DFT results

Within CHGNet 0.3.0+D3(BJ) (machine-learned potential), ordered Ga0.25Al0.75N (R3m) (+2% biaxial strain in the (0001) plane) is found to have a volume of 11 Å³ per atom.
Within DFT-PBEsol, Co3In2W (P4/mmm) is found to have a volume of 14 Å³ per atom.